Compound & System & Functional & Remark & Result \\
\hline
atomic H adsorbed on Ru(0001) precovered with 9.8 CH per nm² & 1.02 nm² cell & optB88-vdW//rev-vdW-DF2 & the same calculation in rev-vdW-DF2 missed its lab check on clean surfaces & reaction energy of formation from gaseous H2 -0.44 eV; change in E_ads with respect to the pristine surface (positive = less strongly bound) 0.11 eV \\
the gas-phase ion-pair formation e⁻ + MoEtCl4 → MoEtCl3⁺ (rearranged) + Cl⁻ + e⁻ & - & B2GP-PLYP-D3(BJ)//ωB97X-D3(BJ) & not checked against measurements & 0 K thermochemical limit for the reaction 6.76 eV \\